Simulation summary

At the PBEsol level, chalcopyrite CuAlSe2 [No. 122] (+1.5% equibiaxial strain in (100)) shows a me* of 0.11 m₀.